Relaxed structures from a DFT study of the aqueous cleavage of the In-N bond of InCl2(H2O)-NH2 (a cluster model of InN) by HCl; 3 further explicit waters, its parts already together

They can include metastable forms and fragments. Learned potentials proposed many of the starting structures.

The products' complex (3 Cl, 11 H, 1 In, 1 N and 4 O atoms, singlet), relaxed in B3LYP-D4 in a continuum of water:
20
pbc="F F F"
O -0.334 -1.17 0.3
In -1.456 0.378 -0.672
Cl -3.648 -0.787 -0.499
Cl -0.804 -0.318 -2.998
N 1.762 -1.646 -1.265
Cl -2.274 2.647 -1.292
O -1.702 1.187 1.547
O 0.859 0.358 2.079
O 0.667 1.418 -0.454
H 2.559 -1.079 -0.958
H -0.899 -1.93 0.505
H 1.446 -1.317 -2.186
H 0.935 -1.533 -0.582
H 2.052 -2.627 -1.334
H -1.869 2.144 1.565
H -0.84 1.055 2.005
H 0.5 -0.415 1.557
H 1.446 0.004 2.762
H 0.611 2.383 -0.541
H 0.989 1.249 0.461
